| Compound | Space group | System | Theory | Remark | Result |
|---|---|---|---|---|---|
| gaseous PtF3⁻ | - | singlet, anion of: platinum trifluoride | PBE0-D3(BJ)//ωB97X-D3(BJ) | - | singlet–triplet electronic energy gap (E_T − E_S) 0.33 eV |
| the gas-phase abstraction Ni(dmap)2 + H → Ni(CH3N(CH3)CHCH(CH3)O)(dmap) + H2 | - | dmap: 1-dimethylamino-2-propoxide | PBE0-D3(BJ)//ωB97X-D3(BJ) | the same calculation in ωB97M-V missed its lab check on activation energies; spin-contaminated | enthalpy of the doublet transition state relative to the separated reactants at 298 K 13.0 kJ/mol |
| amorphous Al2O3 with 7.2 OH per nm² | - | MoCl5 adsorbed on a full inhibitor layer of phenol (bound by phenol + OH* → C6H5O* + H2O; 3.6 per nm²), less one molecule per cell,, 1.11 nm² cell | rev-vdW-DF2//r²SCAN+rVV10 | not checked against measurements; one patch of a glass that a learned potential made; the slab has a lower form | energy change on adsorption of the intact molecule (negative if bound) -1.10 eV |
| the transition state in the aqueous cleavage of the Ge-Si bond of Ge(SiH3)(OH)2-SiH3 (a cluster model of SiGe) by water (helped by HF) | - | 3 further explicit waters, etchant at 1 mol/L, direct path with no adduct; at this point: Ge-O forms, Ge-Si breaks and H transfer | B3LYP-D4/C-PCM | - | length of the Ge–Si bond to the leaving group 3.540 Å; imaginary-mode frequency ν_i (magnitude) 51 cm-1; bond-forming Ge–O distance 1.830 Å; angle of the bond being formed to the leaving-group bond 68 deg |
| hexagonal BN | - | point defect As_{i} | r²SCAN+rVV10 with HSE06 band edges | a lower state may be missing; a charge may not be stable; an unsure finite-size correction; the host's gap may be too narrow | transition level ε(3+/2+) measured from the VBM 0.13 eV; transition level ε(3+/2+) measured down from the CBM 5.39 eV |
| hexafluoroacetylacetone (enol) adsorbed on bare β-Ga2O3(010) | - | coverage 0.73 per nm², intact | r²SCAN+rVV10 | the surface is metastable, as it has a lower form; at best metastable, as a reacted form is lower in r2SCAN+rVV10; a bond of the surface opens | surface deformation energy 3.22 eV; adsorbate strain energy (distortion/interaction analysis) 2.54 eV; interaction energy between the distorted adsorbate and distorted surface -8.29 eV; nonlocal correlation contribution to the adsorption energy (dispersion) -0.57 eV |
| an isolated pair of neutral Mn and Os atoms | - | lowest electronic state found, relative to the separate atoms | scalar-relativistic MP2 | not checked against measurements; lacks spin-orbit coupling, which matters here; less sure, as one determinant describes the pair poorly | potential energy of interaction with the atoms 1.6 Å apart 5.105 eV |
| In-Ga-Zn oxide (amorphous, 2:1:1 metal atomic ratio) | - | Ga atom (bonded to 5 O; 2.47 Å from the defect) at interstitial H (charge -1; as a hydroxyl; nearest metals Ga at 2.5 Å, Ga at 2.6 Å, In at 2.7 Å, In at 2.7 Å and In at 2.8 Å) | r2SCAN meta-GGA | not checked against measurements; a learned potential made the glass; metals trap two of the electrons, and in HSE06 such forms are almost never as stable as charge +1; includes a lasting rearrangement of the glass; without the cell's charged background, about 0.2 eV higher per unit of positive charge; with the core hole its sign may differ | initial-state Ga 1s core-level binding energy shift relative to the Ga average in the defect-free film 0.25 eV; Ga 1s binding energy shift without final-state effects, relative to the same atom in the absence of the defect 0.06 eV |
| abstraction TS for IrH(CO)4(g) + OH(g) → Ir(CO)4(g) + H2O(g) | - | doublet path | ωB97X-D3(BJ) | - | length of the Ir-H bond being cleaved 1.63 Å; bond order (Mayer) of the Ir–H bond undergoing cleavage 0.69; r(O–H) for the bond being formed 1.96 Å; Mayer bond order of the incipient O···H bond 0.05 |
| pristine CoSi2(111) terminated by a complete Si–Co–Si triple layer | - | surface Co atom (bonded to 7 Si, and to Si of the adsorbate; 0.6 Å below the adsorbate-free surface's top heavy atom) beside intact adsorbed SiH2, coverage 0.91 per nm² | r²SCAN ΔSCF on r²SCAN+rVV10 geometries | its lab check passed, but had no case like this | Co 2p3/2 BE shift from the substrate signal -0.11 eV; initial-state component of the Co 2p3/2 binding energy shift with respect to the substrate line 0.00 eV; final-state contribution to the Co 2p3/2 core-level shift relative to the substrate peak -0.11 eV |
| sellaite (F2Mg) | - | point defect P_{Mg} | DD-RSH-CAM | - | most positive thermodynamically stable charge state 3 e; lowest stable charge state q -3 e |
| fcc Rh(110) with 8.2 O atoms per nm², deposited at random and annealed | - | mean of 2 samples, 123 Å² surface cell | PBEsol + Boltzmann transport | the same calculation in r2SCAN missed its lab check | diffusivity of surface scattering, 1 - p (0 if perfectly specular) 0.882; excess resistivity × film thickness per surface, thick-film limit, mean over current directions 5.29 μΩ cm nm; resistivity increase due to surface scattering times film thickness, per surface, for thick films carrying current along [1-10] 3.84 μΩ cm nm; resistivity increase due to surface scattering times film thickness, per surface, for thick films carrying current along [001] 6.74 μΩ cm nm |
| non-polar orthorhombic (Pbcn) Hf0.5Zr0.5O2 where W fills 6.25% and charge-compensating vacancies fill 3.12% of the cation sites | - | stress-free, one quasi-random Zr15Hf14W2O64 cell | GGA-PBEsol | not checked against measurements | shortest cell edge in the pseudocubic setting 4.971 Å; b_pc (a_pc ≤ b_pc ≤ c_pc) 5.149 Å; longest cell edge in the pseudocubic setting 5.574 Å |
| the aqueous conversion of [Cu(CO3)(H2O)2]⁻ (T-shaped, singlet, ligand bound by 1 O) to [Cu(HCO3)(OH)]⁻ (linear, singlet, ligand bound by 1 O, protonated at O) | - | balanced by liquid water; ligand, in any protonation state: carbonate | LC-ωPBE-D3(BJ)/SMD//B3LYP-D4 with no outer waters | not checked against measurements | standard-state Gibbs free energy change (25 °C) -20.0 kJ/mol |
| In-Ga-Zn oxide (amorphous, 3:1:2 metal atomic ratio) | - | O atom (neighbours Ga at 1.87 Å (which has 5 O), Zn at 1.97 Å (4 O), In at 2.07 Å (6 O), Zn at 2.32 Å (4 O); 3.83 Å from the defect) at interstitial H (charge -1; as H on metal; nearest metals Zn at 1.7 Å, Zn at 1.7 Å, In at 3.0 Å, In at 3.2 Å and Ga at 3.3 Å) | LAK on r²SCAN geometries | such values missed their lab check; a learned potential made the glass; the structure isn't a minimum in HSE06; usually not the lowest form at this charge; includes a lasting rearrangement of the glass | ¹⁷O quadrupolar coupling constant C_Q -2.93 MHz; electric field gradient asymmetry parameter 0.55 |
| one sodium atom on a suspended hexagonal BN single layer with a four-atom nanopore centred on a missing N site, its three neighbours also missing | - | - | HSE06+rVV10 on r²SCAN+rVV10 geometries | not checked against measurements; leaving the opening costs more | E_b for penetration through the sheet, from the landing site 0.02 eV; cross-layer diffusion barrier from the global-minimum site 0.14 eV |
| α-MoSi2 | - | point defect Re_{Mo} | RPBE | not checked against measurements | lowest eigenvalue of the elastic dipole tensor (positive for lattice expansion) -4.9 eV; intermediate principal elastic dipole component (sign convention: positive = expansive) -0.7 eV; highest principal component of the elastic dipole tensor, P_max (positive for expansion of the host) -0.7 eV |
| clean m-HfO2(001) | - | surface Hf atom (bonded to 5 O; 0.9 Å below the surface's top heavy atom; one of 4 alike) | r²SCAN ΔSCF on r²SCAN+rVV10 geometries | its lab check passed, but had no case like this; the surface is metastable, as it has a lower form; less sure for a transition metal in a compound | Hf 4f7/2 BE shift from the substrate signal 0.03 eV; initial-state component of the Hf 4f7/2 binding energy shift with respect to the substrate line -0.18 eV; final-state contribution to the Hf 4f7/2 core-level shift relative to the substrate peak 0.21 eV |
| gas-phase ion-pair formation e⁻ + GaMe(PH3) → Ga(PH3)⁺ + CH3⁻ + e⁻ | - | - | PBE0-D3(BJ)//ωB97X-D3(BJ) | not checked against measurements | 0 K thermochemical threshold energy 7.92 eV |
| gas-phase reaction WCl5 + SiH(OSiH3)3 → WHCl4 + SiCl(OSiH3)3 | - | second reactant: a molecular model of a hydride; surface modeled: silica | ωB97X-D3(BJ) | - | W–Cl interatomic distance for the bond that reacts in the first reactant 2.30 Å; W-Cl Mayer BO (reacting bond, reactant 1) 1.10; Hirshfeld charge of W in the first reactant 0.51 e; bond distance d(Si–H) (reactant 2, reacting bond) 1.47 Å; second-reactant Mayer bond order for the Si–H bond that undergoes reaction 0.97; net atomic charge of the reacting Si in reactant 2 by Hirshfeld partitioning 0.56 e |
| α-cristobalite SiO2(101) slab bearing 4.9 single silanols (≡Si-OH) per square nanometer of surface | - | band of the O-H stretch of OH bonded to Hf (the 2nd highest in wavenumber of 3 such; one mode per cell) at the reacting site before the step Hf-O-H* + SiH3(NiPr2) → Hf-O-SiH3* + HNiPr2 (earlier: HfCl4 binds at O-H and loses Cl as HCl, then H2O replaces the grafted group's Cl with OH, releasing HCl (three times)), 1.6 nm² cell | GGA-PBEsol | not checked against measurements | IR intensity per cell with the field normal to the surface 1.2 km/mol |
| gaseous Bi(NMe2)⁻ | - | doublet, anion of: (dimethylamido)bismuth | ωB97X-D3(BJ) | - | E_ZPE 2.186 eV |
| am-InGaZnO4 | - | O atom (bonded to 1 In and 2 Ga; 2.93 Å from the defect) at interstitial H (charge -1; as a hydroxyl; nearest metals Zn at 2.6 Å, Zn at 2.7 Å, In at 2.7 Å, Ga at 3.1 Å and Ga at 3.3 Å) | LAK on r²SCAN geometries | such values missed their lab check; a learned potential made the glass; metals trap two of the electrons, and in HSE06 such forms are almost never as stable as charge +1; includes a lasting rearrangement of the glass | ¹⁷O quadrupolar coupling constant C_Q 3.15 MHz |
| the gas-phase dissociative ionization e⁻ + InI3 → InI2 + I⁺ + 2 e⁻ | - | - | r²SCAN-D4//ωB97X-D3(BJ) | not checked against measurements | 0 K thermochemical threshold energy 12.87 eV |
| pristine tungsten (100) surface | - | one impact of a neutral 25 eV He atom, incident along the normal, on a line that passes 1.87 Å from W at the top and 0.60 Å from W 1.5 Å below the top, slab at 0 K, depths below the host's highest atom, negative above it | r²SCAN molecular dynamics | one trajectory, not a mean | instantaneous penetration depth of the projectile at 0.4 fs -2.97 Å; instantaneous penetration depth of the projectile at 2.3 fs -2.32 Å; instantaneous penetration depth of the projectile at 4.1 fs -1.67 Å; instantaneous penetration depth of the projectile at 6.1 fs -1.02 Å; instantaneous penetration depth of the projectile at 8 fs -0.37 Å; instantaneous penetration depth of the projectile at 10.1 fs 0.27 Å |
| In-Ga-Zn oxide (amorphous, 5:1:3 metal atomic ratio) | - | O atom (bonded to 1 In, 1 Ga and 2 Zn; to 1 Ga and 2 Zn without the defect; 2.77 Å from the defect) at interstitial H (charge -1; as H on metal; nearest metals In at 1.8 Å, Ga at 2.0 Å, Ga at 2.6 Å, Zn at 2.8 Å and In at 3.4 Å) | LAK on r²SCAN geometries | such values missed their lab check; a learned potential made the glass; usually not the lowest form at this charge | ¹⁷O quadrupolar coupling constant C_Q -2.90 MHz |
| clean RuAl(110) | - | Cl atom (bonded to W, and to Al and 2 Ru of the surface) of intact adsorbed WCl6, coverage 1.00 per nm² | RPBE ΔSCF on r²SCAN+rVV10 geometries | its lab check passed, but had no case like this; at best metastable, as a reacted form is lower | Cl 2p3/2 BE (vs. E_F, one-point calibration to experiment) 199.44 eV |
| 1.0×10²¹ cm⁻³ Sn-doped SiC (polytype 4H, P63mc, C-site dopant fraction 2.08%) | - | periodic array of neutral dopants, site beside 4 Si (hexagonal), at the undoped r2SCAN lattice, site symmetry 3m | r2SCAN meta-GGA | not checked against measurements; another form is close in energy, and other methods may prefer it | stress-free strain along c 0.824 %; relative linear expansion perpendicular to c expected on cell optimization 0.793 %; solute lattice expansion coefficient (linear strain per solute number density) 7.97 Å³; computed lattice-strain contribution to the doping-induced band gap change 0.000 eV |
| bare bixbyite In2O3(111) | - | Hf atom (in Cl3Hf; bonded to 3 Cl, and to 2 O of the surface) of the adsorbed product of the step HfCl4 → HfCl3* + Cl*, coverage 0.56 per nm² | r²SCAN ΔSCF on r²SCAN+rVV10 geometries | not checked against measurements; the product may have lower forms; less sure for a transition metal in a compound | Hf 4f7/2 XPS peak shift in binding energy, referenced to Hf with 4 bonded Cl neighbours in HfCl4 vapour -2.63 eV; Hf 4f7/2 CLS in the initial-state approximation, relative to Hf bonded to 4 Cl in an isolated HfCl4 molecule -1.44 eV; final-state contribution to the Hf 4f7/2 core-level shift relative to Hf bonded to 4 Cl in gas-phase HfCl4 -1.19 eV |
| monoclinic As2Se3 | P21/c | Y on As's site, on the 4e site with 3 Se neighbours at a mean 2.42 Å | HSE06 hybrid DFT | this charge state isn't settled | nearest-neighbour Y–Se distance, charge state +2 2.78 Å; Δr(Y) from the lattice site, q = +2 1.24 Å; nearest-neighbour Y–Se distance, charge state 0 2.78 Å; Δr(Y) from the lattice site, q = 0 0.72 Å; nearest-neighbour Y–Se distance, charge state -2 2.79 Å; Δr(Y) from the lattice site, q = -2 0.72 Å |
| Pd15P2 | R-3 | - | rev-vdW-DF2 | not checked against measurements; counts from a falsely ferromagnetic state of an element | free energy of formation from the elements (solid Pd + black phosphorus) at 200 °C, harmonic approximation -0.255 eV per atom; free energy of formation from the elements (solid Pd + black phosphorus) at 300 °C, harmonic approximation -0.257 eV per atom; free energy of formation from the elements (solid Pd + black phosphorus) at 400 °C, harmonic approximation -0.260 eV per atom |
| F-atom loss on electron ionization of gaseous MoOF2 (products: MoOF⁺ + F + 2 e⁻) | - | - | B2GP-PLYP-D3(BJ)//ωB97X-D3(BJ) | not checked against measurements | 0 K thermochemical threshold energy 13.96 eV |